Simulation summary

diamond cubic Si [Fd-3m], Sn on Si's site next to interstitial N, net spin 1 μB at charge 0 and 0 μB at charge -1, in a metastable form at charge 0
functional: HSE06
remark: such values missed their lab check
relaxation energy (charge 0, from the geometry of charge -1): 0.24 eV
Huang Rhys factor (charge 0, from the geometry of charge -1): 13
effective phonon energy (charge 0, along the 0/-1 configuration coordinate): 18 meV
relaxation energy (charge -1, from the geometry of charge 0): 0.19 eV
Huang Rhys factor (charge -1, from the geometry of charge 0): 9.6
effective phonon energy (charge -1, along the 0/-1 configuration coordinate): 20 meV

4H-SiC, (P$_\text{C}$–Mg$_\text{Si}$) defect complex, 4H polytype, charge 0, spin 1/2, on the quasi-cubic site of C and the quasi-cubic site of Si, about Cs symmetry, nucleus: C with 3 Si at 1.81 to 1.82 Å and 1 Mg at 2.03 Å, 3.56 Å from the atom with the most spin, mean of 2 alike
functional: HSE06
principal ¹³C hyperfine value (smallest in size): -0.72 MHz
principal ¹³C hyperfine value (middle in size): -0.95 MHz
principal ¹³C hyperfine value (largest in size): 8.90 MHz
core-polarization part of the isotropic ¹³C hyperfine coupling: -3.50 MHz

hydroxylated (0001) slab of hexagonal La$_{2}$O$_{3}$ (OH coverage: 10.0 nm⁻²), surface O atom (bonded to 3 La, and to Si of the adsorbate; 0.2 Å below the adsorbate-free surface's top heavy atom) beside the adsorbed product of the step O-H* + Si2Cl6 → O-Si(SiCl3)Cl2* + HCl (SiCl3 = trichlorosilyl), coverage 0.83 per nm²
functional: HSE06 ΔSCF on r2SCAN+rVV10 geometries
remark: its lab check passed, but had no case like this; one of several forms of this termination; the surface is metastable, as it has a lower form; the product may have lower forms; a little less sure, as it converged slowly
core-level O 1s binding energy (from the vacuum level of the adsorbate-free surface, calibrated to one measured line): 533.94 eV

M-phase (P21/c) Hf$_{0.5}$Zr$_{0.5}$O$_{2}$ (110) film with 8 layers of metal ions and vacuum on both sides, Hf and Zr in alternate planes, with 3 HCl taken up on each face per 38 Å² cell
functional: r2SCAN+rVV10
remark: not checked against measurements; sensitive to the arrangement of H
spacing between cation layers 7 and 8 (counted from the face with the higher vacuum level): 1.610 Å

gas-phase dissociative ionization e⁻ + Ge(hmds)(OH) → Ge(OH) + hmds⁺ (rearranged) + 2 e⁻, hmds: bis(trimethylsilyl)amido
functional: r2SCAN-D4//ωB97X-D3(BJ)
remark: not checked against measurements
thermochemical threshold energy at 0 K: 9.50 eV

CoCl$_{2}$(10$\bar{1}$4) slab with one more CoCl$_{2}$ unit, reaction Co* + Cl* + H(Me2amd)(g) → Co(Me2amd)* + HCl(g) (Me2amd = N,N'-dimethylacetamidinate) at the added Co atom (originally bonded to 4 Cl), 1.49 nm² cell
functional: RPBE//r2SCAN+rVV10
remark: not checked against measurements; another spin state is close in energy; its electronic state is in doubt
reaction energy of the ligand's uptake: 0.27 eV

amorphous In-Ga mixed oxide with a molar In-to-Ga ratio of 1:1, O atom (of a hydroxyl; neighbours Ga at 1.87 Å (which has 4 O), Ga at 1.88 Å (4 O); H at 1.014 Å; 1.01 Å from the defect) at interstitial H (charge +1; as a hydroxyl; nearest metals Ga at 2.3 Å, Ga at 2.4 Å, Ga at 2.7 Å, Ga at 2.8 Å and In at 2.9 Å)
functional: HSE06 on r2SCAN geometries
remark: such values missed their lab check; a learned potential made the glass
quadrupole coupling C_Q of ¹⁷O: 6.96 MHz
field-gradient asymmetry η: 0.16

β-Ga$_{2}$O$_{3}$, (V$_\text{O}$–Ca$_\text{Ga}$) defect complex, on the Ga site with 6 O neighbours at a mean 2.00 Å and the O site with 3 Ga neighbours at a mean 1.87 Å, net spin 1 μB at charge 0 and 0 μB at charge -1, in a metastable form at charge 0
functional: r2SCAN + one-dimensional multiphonon theory with HSE06 coupling
remark: one charge is never the lowest (negative U); such values missed their lab check badly, and real capture can be far faster
direct multiphonon capture cross-section at 300 K (electron capture at charge 0): 9.6e-14 cm²

the aqueous cleavage of the Si-O bond of Si(OH)-O at a corner of the cube Si8O12, whose other corners bear H (a cluster model of SiO2) by HF with H3O⁺, 3 further explicit waters, etchant at 1 mol/L, its parts already together, associative path
functional: r2SCAN-D4/SMD//B3LYP-D4
remark: this method missed its lab check; in ωB97M-V/SMD it lies below a neighboring minimum, so is no barrier from that side
Gibbs energy of the second transition state relative to the separated reactants (Si-O breaks and H transfer, 25 °C): 60.5 kJ/mol

gas-phase ion-pair formation e⁻ + GaF3(OMe2) → GaF3⁻ + Me2O⁺ + e⁻
functional: CCSD(T)//ωB97X-D3(BJ)
remark: not checked against measurements
thermochemical threshold energy at 0 K: 9.51 eV

β-Si3N4 [P63/m], Al on Si's site next to B on Si's site, in its lowest form at each charge
functional: r2SCAN
remark: the pair may not be bound; not checked against measurements
relaxation volume (charge -2, Fermi level at the valence band top): -1.8 Å³
relaxation volume (charge -2, Fermi level at the conduction band bottom): -6.4 Å³
slope of the formation energy with tensile biaxial strain in the (001) plane (charge -2, Fermi level at the valence band top): 68 meV/%
slope of the formation energy with tensile strain under uniaxial stress along [100] (charge -2, Fermi level at the valence band top, minimum over orientations): -2 meV/%
slope of the formation energy with tensile strain under uniaxial stress along [100] (charge -2, Fermi level at the valence band top, maximum over orientations): 37 meV/%

the reaction Si2Cl6* → 2 SiCl3* on Si-terminated Mo3Si(110) precovered with 3.0 PF3 per nm², 1.35 nm² cell
functional: optB88-vdW//rev-vdW-DF2
remark: the same calculation in rev-vdW-DF2 missed its lab check on clean surfaces' barriers; the layer rearranges into a higher form than its reference, and a lower one may exist; any barrier to entering the layer is left out; only an estimate, as no saddle converged
energy of the transition state relative to the gas-phase reactant: -0.18 eV

amorphous mixed oxide of indium, gallium and zinc in the atomic proportions 2:3:1, Ga atom (bonded to 5 O; 3.96 Å from the defect) at an O vacancy holding one H (charge -1; as H on metal; the missing O was bonded to 2 In, 1 Ga and 1 Zn; nearest metals In at 1.7 Å, Zn at 2.2 Å, Ga at 2.3 Å, In at 3.1 Å and Ga at 3.4 Å)
functional: r2SCAN
remark: such values missed their lab check; a learned potential made the glass; it may ionize in a larger cell; metals trap two of the electrons, and in HSE06 such forms are almost never as stable as charge +1
quadrupole coupling C_Q of ⁷¹Ga: -9.9 MHz
field-gradient asymmetry η: 0.31

Q³ α-cristobalite SiO$_{2}$(101) surface (4.9 SiOH nm⁻²), band of the Si-O stretch of OH bonded to Hf and Si (one mode per cell) at the reacting site after the step Hf-O-H* + ZrCl4 → Hf-O-ZrCl3* + HCl (earlier: HfCl4 binds at O-H and loses Cl as HCl, then H2O replaces the grafted group's Cl with OH, releasing HCl (three times)), 1.6 nm² cell
functional: rev-vdW-DF2
remark: the product may have lower forms
mean length of the stretching bonds: 1.700 Å

gas-phase reaction Zr(OtBu)4 → Zr(OH)(OtBu)3 + Me2C=CH2
functional: PBE0-D3(BJ)
remark: not checked against measurements
activation entropy at 298 K and 1 bar (one step): -9 J/(mol K)

GaP, interstitial Cl diffusion, path: the lowest for long-range travel, charge -1
functional: r2SCAN
remark: a rival form or path lies close; not checked against measurements
lowest principal value of the saddle's elastic dipole less the ground state's orientation average (positive if it expands the crystal): -5.9 eV
middle principal value of the saddle's elastic dipole less the ground state's orientation average (positive if it expands the crystal): -3.2 eV
highest principal value of the saddle's elastic dipole less the ground state's orientation average (positive if it expands the crystal): 11.2 eV

single interstitial Rh atom in a-Si$_{4}$O$_{5}$N$_{2}$, charge 0, mean over cells
functional: DD-PBE0 on r2SCAN geometries
remark: not checked against measurements; a learned potential made the glass
barrier to migrate 10 Å from its lowest site: 2.67 eV

interstitial H in amorphous In-Al-Zn-O with an In:Al:Zn atomic ratio of 3:1:2
functional: r2SCAN
remark: a learned potential made the glass; the activation energy is too high, to judge by measurements on In-Ga-Zn oxides
standard deviation over samples of the long-range migration barrier from the deepest site (charge +1): 0.15 eV

amorphous-phase As$_{2}$Se$_{3}$, reaction As-As + HF → As-F + H-As of one molecule with one As-As bond, mean over 3 typical bonds
functional: rev-vdW-DF2 on r2SCAN+rVV10 geometries
remark: barely checked against measurements; a learned potential made the glass; probably about 0.2 eV too low, to judge by coupled cluster on molecules; at some sites a higher saddle may lie on the way
transition-state energy (relative to the free gas and the empty glass): 1.34 eV
activation barrier (from the molecule's lowest state beside the bond): 1.56 eV

bare Mo(110), band of the symmetric Mo-B stretch of B bonded to four Mo (one mode per cell) at the reacting site after the step BH3 → BH2* + H*, 1.1 nm² cell
functional: PBEsol
remark: such values missed their lab check in r2SCAN+rVV10; the product may have lower forms
harmonic wavenumber: 543 cm-1

extra tungsten atom in fluorosilicate glass (SiOF) with F content of 7%, charge 0, mean over cells
functional: DD-PBE0 on r2SCAN geometries
remark: not checked against measurements; the glass is a bond-switching model; a lower path may be missing; an electronic state is unsure
barrier to migrate 10 Å from its lowest site: 2.99 eV

clean Cu(100), ordered monolayer of the thiol C6H5F9S (R-SH → RS* + ½ H2, R = 1H,1H,2H,2H-perfluorohexyl), 3.16 molecules per nm², 1 per cell
functional: rev-vdW-DF2
remark: without the metal adatoms that real thiolates bind
number of gauche bonds in the tails: 0 per cell
mean number of bonds to the surface: 4 per molecule
mean bond length from the molecule's S to the surface's Cu: 2.37 Å

amorphous mixed oxide of indium, gallium and zinc in the atomic proportions 4:1:1, Ga atom (bonded to 4 O; 3.45 Å from the defect) at an O vacancy holding one H (charge -1; as H on metal; the missing O was bonded to 2 In, 1 Ga and 1 Zn; nearest metals Zn at 2.0 Å, In at 2.2 Å, In at 2.3 Å, Ga at 2.5 Å and Ga at 3.3 Å)
functional: HSE06 on r2SCAN geometries
remark: such values missed their lab check; a learned potential made the glass; it may ionize in a larger cell; metals trap two of the electrons, and in HSE06 such forms are almost never as stable as charge +1
quadrupole coupling C_Q of ⁷¹Ga: 14.4 MHz

gas-phase oxidative addition of N2H4 to RuCl4 to form Ru(NH2)2Cl4
functional: PW6B95-D3(BJ)//ωB97X-D3(BJ)
remark: the same calculation in ωB97M-V missed its lab check on activation energies; a ground state's spin is unsure; spin-contaminated
transition-state enthalpy at 298 K (relative to the separated reactants, triplet path, step 2 of 2): 40.4 kJ/mol